First-principles data

| compound | symmetry | method | remark | net spin moment [μB per atom] |
|---|---|---|---|---|
| SrV3O7 | Pmmn, orthorhombic | r²SCAN | - | 0.00 |
| AgTaWO6 | R3 | HSE | - | 0.00 |
| CsBe4P3 | P4/mmm | r2SCAN+rVV10 | - | 0.00 |
| Ge2Te3 | C2, monoclinic | r2SCAN+D4 | - | 0.00 |
| Sc4GeTe4 | C2/m, monoclinic | r²SCAN | - | 0.00 |
| Sr2RhGa | R3m, rhombohedral | rev-vdW-DF2 | - | 0.00 |
| LaTa2O6 | C2/m, monoclinic | r²SCAN | - | 0.00 |
| Pd12Cu6Sb | R-3, rhombohedral | r2SCAN+rVV10 | - | 0.00 |
| CsBa2Cr2F11 | I4/mmm, tetragonal | r2SCAN+U | - | 0.00 |
| TiVTc2 | Fm-3m, cubic | r²SCAN | - | 0.00 |
| ZnIn2SeS3 | P2/m | r2SCAN+rVV10 | - | 0.00 |
| Ni6GeO8 | Fm-3m, cubic | r2SCAN+U | - | 0.00 |
| Y3InTe2 | C2/m | r2SCAN+rVV10 | - | 0.00 |
| K3Cu3P2 | R-3m, rhombohedral | r²SCAN | - | 0.00 |
| Na6Cu9(PO4)8 | P-1, triclinic | r2SCAN+U | the magnetic order is undecided | 0.02 |
| KVO2(SO4) | P2_1/c, monoclinic | r2SCAN+U | - | 0.00 |
| Pt2HgPo3 | P-3m1, trigonal | vdW-DF3-opt2 | - | 0.00 |
| cubic Na2WO4 | - | r2SCAN+U | - | 0.00 |
| Na3AgO2 | Ibam, orthorhombic | r2SCAN+rVV10 | - | 0.00 |
| LiAgGa | P-6m2, hexagonal | r²SCAN | - | 0.00 |
| Ti5Ni3 | P4/mmm, tetragonal | r²SCAN | the magnetic order is undecided | 0.00 |
| NaSmTe2 | R-3m, rhombohedral | r²SCAN | 4f moments left out | 0.00 |
| rhombohedral Al4C3 | R-3m, rhombohedral | HSEsol | - | 0.00 |
| Sc4Zr3O12 | P-1 | r²SCAN | - | 0.00 |
| Ge(TeO3)2 | P2_1/c, monoclinic | HSE | - | 0.00 |
| Al2CTe | I-42d, tetragonal | HSE | - | 0.00 |
| V3Ni | Pm-3n | r²SCAN | - | 0.00 |
| Zn2GeSiAs4 | I-4, tetragonal | r²SCAN | - | 0.00 |
| BiPt2Te3 | P-3m1, trigonal | r2SCAN+rVV10 | - | 0.00 |
| ZnSO3 | Pnma, orthorhombic | r²SCAN | - | 0.00 |
| sp-BeP2N4 | - | HSE | - | 0.00 |
| kotoite-type Co3(BO3)2 | - | r²SCAN | the magnetic order is undecided | 0.27 |